Crystal & Space group & Case & Method & Remark & Substitutional energy [eV] \\
\hline
GaY3O & Cmcm, orthorhombic & Si_Ga, 1 in 6 & PBEsol & - & -0.33 \\
Sb10Se3 & R-3m, rhombohedral & Br_Se (6-fold site), 1 in 12 & r²SCAN+D3(BJ) & - & 0.29 \\
rhombohedral lithium niobate & R3c, rhombohedral & Ge_Li, 1 in 8 & PET-OMat-S (machine-learned potential) & - & 3.47 \\
OsScGe & P-62m, hexagonal & As_Ge (next to 6 Os and 3 Sc), 1 in 9 & r2SCAN & - & 0.13 \\
Cu4AuLa2Si3 & C222, orthorhombic & Al_Si (5-fold site), 1 in 9 & PBEsol & - & 0.72 \\
Se2Cl & C2/m, monoclinic & P_Se (3-fold site), 1 in 24 & r²SCAN+D3(BJ) & - & 0.09 \\
Zr2Cu2P3 & P-1 & Sb substituting for P (next to 4 Cu and 3 Zr), 1 in 12 & r2SCAN & - & 1.92 \\
6H-perovskite Ru2Ba3NaO9 & - & Mn_Ru, 1 in 4 & HSE06 & not the ground state; doubtful: it includes the strain energy of another functional's geometry & -0.37 \\